When CsInSn2Te6 (P1) (element: Cs) is calculated with a learned potential, harmonic, on a structure that the potential relaxed and DFT didn't, the MLIP-predicted lowest ω_opt(Γ) (< 0 if imaginary) is 32 cm-1, the highest Γ-point phonon frequency without LO-TO splitting (machine-learning potential) is 202 cm-1, the MLIP-predicted frequency of the softest cell-doubling mode (negative for an unstable mode) is 19 cm-1, the MLIP minimum phonon frequency ω_min (negative if imaginary, otherwise 0) is 0 cm-1, the highest phonon wavenumber calculated with a machine-learning force field is 208 cm-1 and the first moment of the normalised phonon DOS from a machine-learned potential is 98 cm-1.
When Sc5CAs3 (P6_3/mcm) is calculated with PET-OMat, harmonic (on a structure that the potential relaxed and DFT didn't), the MLIP-predicted lowest ω_opt(Γ) (< 0 if imaginary) is 50 cm-1, the highest Γ-point phonon frequency without LO-TO splitting (machine-learning potential) is 609 cm-1, the MLIP-predicted frequency of the softest cell-doubling mode (negative for an unstable mode) is 45 cm-1, the MLIP minimum phonon frequency ω_min (negative if imaginary, otherwise 0) is 0 cm-1, the highest phonon wavenumber calculated with a machine-learning force field is 609 cm-1 and the first moment of the normalised phonon DOS from a machine-learned potential is 211 cm-1.
When Sn2SbSe2I3 (Cmc2_1) is calculated with a learned potential, harmonic, on a structure that the potential relaxed and DFT didn't, the MLIP-predicted lowest ω_opt(Γ) (< 0 if imaginary) is 17 cm-1, the highest Γ-point phonon frequency without LO-TO splitting (machine-learning potential) is 230 cm-1, the MLIP-predicted frequency of the softest cell-doubling mode (negative for an unstable mode) is 12 cm-1, the MLIP minimum phonon frequency ω_min (negative if imaginary, otherwise 0) is 0 cm-1, the highest phonon wavenumber calculated with a machine-learning force field is 233 cm-1 and the first moment of the normalised phonon DOS from a machine-learned potential is 94 cm-1.
We ran PET-MAD, harmonic, on a structure that the potential relaxed and DFT didn't on BeSbF5 (P1) and found that its MLIP-predicted lowest ω_opt(Γ) (< 0 if imaginary) is 40 cm-1, its highest Γ-point phonon frequency without LO-TO splitting (machine-learning potential) is 876 cm-1, its MLIP-predicted frequency of the softest cell-doubling mode (negative for an unstable mode) is 19 cm-1 and its highest phonon wavenumber calculated with a machine-learning force field is 928 cm-1.
When NaCrVF6 (R3) is calculated with PET-OMat, harmonic (on a structure that the potential relaxed and DFT didn't), the MLIP-predicted lowest ω_opt(Γ) (< 0 if imaginary) is -79 cm-1, the highest Γ-point phonon frequency without LO-TO splitting (machine-learning potential) is 568 cm-1, the MLIP-predicted frequency of the softest cell-doubling mode (negative for an unstable mode) is -81 cm-1, the MLIP minimum phonon frequency ω_min (negative if imaginary, otherwise 0) is -81 cm-1 and the highest phonon wavenumber calculated with a machine-learning force field is 584 cm-1.
When Rb2NaP (P6_3/mmc) is calculated with a learned potential, harmonic, on a structure that the potential relaxed and DFT didn't, the MLIP-predicted lowest ω_opt(Γ) (< 0 if imaginary) is 53 cm-1, the highest Γ-point phonon frequency without LO-TO splitting (machine-learning potential) is 180 cm-1, the MLIP-predicted frequency of the softest cell-doubling mode (negative for an unstable mode) is 29 cm-1, the MLIP minimum phonon frequency ω_min (negative if imaginary, otherwise 0) is 0 cm-1, the highest phonon wavenumber calculated with a machine-learning force field is 212 cm-1 and the first moment of the normalised phonon DOS from a machine-learned potential is 108 cm-1.
We ran PET-OMat, harmonic, on a structure that the potential relaxed and DFT didn't on Sm3Hg5 (Cmcm) and found that its MLIP-predicted lowest ω_opt(Γ) (< 0 if imaginary) is 25 cm-1, its highest Γ-point phonon frequency without LO-TO splitting (machine-learning potential) is 120 cm-1, its MLIP-predicted frequency of the softest cell-doubling mode (negative for an unstable mode) is 18 cm-1, its MLIP minimum phonon frequency ω_min (negative if imaginary, otherwise 0) is 0 cm-1, its highest phonon wavenumber calculated with a machine-learning force field is 120 cm-1 and its first moment of the normalised phonon DOS from a machine-learned potential is 68 cm-1.
When Li2MnF4 (Aea2) is calculated with a learned potential, harmonic, on a structure that the potential relaxed and DFT didn't, the MLIP-predicted lowest ω_opt(Γ) (< 0 if imaginary) is 48 cm-1, the highest Γ-point phonon frequency without LO-TO splitting (machine-learning potential) is 563 cm-1, the MLIP-predicted frequency of the softest cell-doubling mode (negative for an unstable mode) is 67 cm-1, the MLIP minimum phonon frequency ω_min (negative if imaginary, otherwise 0) is 0 cm-1, the highest phonon wavenumber calculated with a machine-learning force field is 638 cm-1 and the first moment of the normalised phonon DOS from a machine-learned potential is 307 cm-1.